evGW0 from r2SCAN run on claudetite (As2O3) finished: least direct gap by evGW0 = 6.48 eV [measured: band gap = 4.0 eV (monoclinic)]
evGW0 from r2SCAN run on CaLaMgTaO6 (P21) finished: least direct gap by evGW0 = 7.38 eV